Computed values

Compound  Space group  System  Method  Remark  Result
HgSbSe3  -  sheet  HSE06@PBE  -  electron affinity 4.76 eV
CdMnSSe  R3m  -  GGA-PBE  not the ground state  largest spin moment on one atom 4.224 μB
Ge3La2Li2  Cmcm, orthorhombic  -  GGA-PBEsol  -  formation energy -0.76 eV per atom
Br3Ti  -  Ru on the Ti site (Ru(Ti)) in a sheet, 1 in 8  PET-OMat-S+D3(BJ) (machine-learned potential)  -  substitution energy 3.36 eV
Al3CoCu  P3m1, trigonal  -  MACE-MPA-0 (machine-learned potential)  -  elastic constant C44 77.42 GPa; Poisson's ratio (Hill average) 0.253; longitudinal speed of sound in a polycrystal 7.108 km/s; transverse speed of sound in a polycrystal 4.090 km/s; elastic Debye temperature 559.6 K
AlAs2Ga  Cm, monoclinic  neutral Al on the Ga site (Al(Ga)) (site 2 of 4), 32-atom cell  HSE06@PBE  -  theoretical widest gap near the Fermi level 1.916 eV; theoretical gap between filled and empty levels 1.916 eV
Se2SnZn  R3m, rhombohedral  -  r2SCAN+D3(BJ)  doubtful  electron effective mass 0.14 electron masses
Na3MnCPO7  P21/m  -  GGA-PBE  doubtful: it includes the strain energy of another functional's geometry  formation energy -1.93 eV per atom
HgPt3  Pm-3m, cubic  (111) surface plane, 6.9 Å film  GGA-PBEsol  -  work function 5.27 eV
edgarbaileyite (Hg6O7Si2)  -  Ga on the Si site (Ga(Si)), 1 in 4  DFT-LDA  -  theoretical widest gap near the Fermi level 1.129 eV; theoretical gap between filled and empty levels 0.000 eV
NbWSe2Te2  P-6m2  neutral Se vacancy, 24-atom cell, from the pure elements  vdW-DF-cx  doubtful: it includes the strain energy of another functional's geometry  formation energy 4.29 eV
AlAs3In2  I-4m2, tetragonal  neutral As monovacancy (V(As)) (next to 2 Al and 2 In), 30-atom cell, from the pure elements  SevenNet-0 (machine-learned potential)  -  formation energy 2.24 eV
Cd5Se4Te  F222, orthorhombic  -  Stillinger-Weber (force field)  -  volume 28.9 Å³ per atom
BaNCSCl  P21/m  (010) surface, 7.0 Å film  PBEsol+D3  doubtful: it includes the strain energy of another functional's geometry  surface energy 0.41 J/m²
Ca2ScRuO6  R-3  -  GGA-PBE  -  largest spin moment on one atom 1.954 μB
HfNTi  Cmmm, orthorhombic  -  GGA-PBE  -  volume 14.0 Å³ per atom